Simulation summary

AlO₆PaSr₂ (P2₁/c) by DFT (r2SCAN) -> theoretical direct gap Eg^dir 3.80 eV, theoretical band gap in the presence of spin-orbit coupling 3.56 eV
HfPu₂Se₆Tl₂ (C2/m) by hybrid DFT (HSE06) -> theoretical direct gap Eg^dir 2.01 eV
C₁₆H₁₄BrCuN₂O (P1̄) by r²SCAN+rVV10 -> theoretical direct gap Eg^dir 0.66 eV
BaCeLiSe₃ (Cmcm) by hybrid DFT (HSE06) -> theoretical direct gap Eg^dir 2.65 eV
CrO₁₁P₄ (P1̄) by r²SCAN+U -> theoretical direct gap Eg^dir 2.20 eV
C₁₀H₁₃N₃O₆ (P1) by r²SCAN+rVV10 -> theoretical direct gap Eg^dir 2.80 eV
CaAl2SiO6 (P1) by hybrid DFT (HSE06) -> theoretical direct gap Eg^dir 6.62 eV, theoretical band gap in the presence of spin-orbit coupling 6.62 eV
C26H36N4O6 (P-1) by hybrid DFT (HSE06) -> theoretical direct gap Eg^dir 4.81 eV, theoretical band gap in the presence of spin-orbit coupling 4.80 eV